First-principles data

Compound & Space group & Theory & Remark & Enthalpy of mixing ΔH_mix from the R-3m end members NiCu4 and RhCu4 [meV/atom] \\
\hline
NiRhCu8 & P2/m & DFT-LDA & doubtful: it includes the strain energy of another functional's geometry & -6.335 \\